Simulation summary

Compound, System, Method, Remark, Result
α-cristobalite SiO2(101) with 4.9 single silanols per nm², "reaction O-HfCl3* + H2 → O-HfHCl2* + HCl (co-reactant's ligand exchange; following O-H* + HfCl4 → O-HfCl3* + HCl; the grafted Hf is bonded to one O and one OH of the surface), 1.63 nm² cell", ωB97M-V//r2SCAN+rVV10, not checked against measurements, "adsorption energy of the reactant before it reacts (negative values mean binding) -0.09 eV; energy of the separated products relative to the separated reactants 1.87 eV; ΔE_rxn from the separated reactants to the adsorbed products, prior to desorption 1.62 eV; energy of desorption of the gaseous product 0.24 eV"
H-covered Si(110), "reaction SiHCl(g) + H* → SiH2Cl* (insertion in a surface bond) at a surface Si atom, 1.25 nm² cell", ωB97M-V//r2SCAN+rVV10, not checked against measurements, adsorption energy of the reactant before it reacts (negative values mean binding) -0.55 eV; reaction energy from separated reactants to product -2.20 eV